DFT results

Formula  Case  Functional  Remark  Trap energy E_T − E_V for the +2/+1 transition, with E_V of 4H-SiC [eV]  Energy of the 4H-SiC CBM above the +2/+1 transition level [eV]  (+2/+1) charge transition level above the VBM of amorphous SiO2 [eV]  E_CBM(a-SiO2) − ε(+2/+1) [eV]  Trap energy E_T − E_V for the -1/-2 transition, with E_V of 4H-SiC [eV]  Energy of the 4H-SiC CBM above the -1/-2 transition level [eV]
interstitial carbon close to the interface of SiO2 with the (1-100) face of 4H-SiC  2.4 Å into the 4H-SiC from interface 1, bonded to 1 C + 2 Si at charge +2, bonded to 1 C + 3 Si at charge -2  HSE06  one site in one model; its depth differs with its charge; this method missed its lab check  0.81  2.32  2.97  4.50  2.89  0.25